Simulation summary

* 8-formula-unit BaTiO3 perovskite supercell with 4 Sr substituted for Ba and 4 Hf for Ti, one SQS supercell, lattice and ions fully relaxed: HSE06 on r2SCAN+rVV10 geometries (remark: not checked against measurements) energy relative to 0.5 perovskite BaTiO3 + 0.5 perovskite SrHfO3 32.7 meV per formula unit